Au1 Pt3 Y4 [Pmm2] was studied in r2SCAN, where its formation enthalpy equals -1.2 eV/atom.
Within r2SCAN+rVV10, Pb2InI5 [I4/mcm] is found to have an electron effective mass in the ab plane of 0.31 m₀ and a me*[001] of 35 m₀.
Within r2SCAN+U, SrMn2(PO4)2 [R-3] is found to have a formation enthalpy of -2.7 eV/atom.
Within r2SCAN, TaAl₃ (tantalum trialuminide) [I4/mmm] is found to have a Re εr at 633 nm wavelength of 0.60 and an absorptive part ε2 of the complex permittivity for 633 nm light of 23.
Pt1 Se1 [P4₂/m] was studied in r2SCAN, where its energy offset between the first and second valence bands equals 0.00 eV.
Within r2SCAN+rVV10, Cs2ThBrCl5 [I4mm] is found to have an average volume per atom of 34 A^3/atom.
Within r2SCAN, Al2 B28 Ca1 [P1] is found to have an electron band mass of 0.93 m₀.
Within r2SCAN+rVV10, La8Sn3Te4S [R-3m] is found to have a first-neighbor distance r(La–S) of 3.12 Å, a first-neighbor distance r(La–Sn) of 3.18 Å and a first-neighbor distance r(La–Te) of 3.26 Å.